Simulation summary

The reaction Hf* + ZrCl4(g) → [1 Zr in Hf's place]* + HfCl4(g) at a top Hf atom (originally bonded to 6 O) on bare m-HfO<sub>2</sub>(-111) surface (lateral cell area of 1.31 nm²) was studied in HSE06-D3(BJ)//r2SCAN+rVV10 (remark: not checked against measurements), where its reaction energy for the conversion step equals -0.05 eV.